At the HSE06-D3(BJ)//r2SCAN+rVV10 level, the etch step (*O)2Si(OH)2 + H2O(g) → (*O)Si(OH)3 + *OH (H2O breaking the Si-O back bond, with a neighbouring group of the surface as the proton's relay) on geminal-silanol-terminated α-quartz SiO2(0001) (9.7 OH nm⁻²) (1.44 nm² cell) shows a computed E_g of the thin slab before reaction, surface states included of 7.64 eV, an E_HOMO − E_vac of the slab before reaction of -9.30 eV, a vacuum-aligned LUMO level of the starting slab of -1.66 eV, a computed thin-slab band gap including surface states at the transition state of 6.91 eV and a computed thin-slab band gap including surface states with the products adsorbed of 7.54 eV.
According to HSE06-D3(BJ)//r2SCAN+rVV10, the etch step (*N)3Si(NH2) + HF(g) → (*N)3SiF + NH3(g) (HF replacing NH2, with a neighbouring group of the surface as the proton's relay) on NH2/NH-terminated a-Si3N4 (4.3 NH2 nm⁻², 4.3 NH nm⁻²) (at the Si that starts bonded to N at 1.73, N at 1.73, N at 1.79 and N at 1.79 Å, whose 1.73 Å bond breaks, 1.16 nm² cell) (remark: one patch of a glass that a learned potential made; one site of one small amorphous model; the surface is metastable, as it has a lower form) has a computed E_g of the thin slab before reaction, surface states included of 4.34 eV, an E_HOMO − E_vac of the slab before reaction of -5.17 eV and a vacuum-aligned LUMO level of the starting slab of -0.83 eV.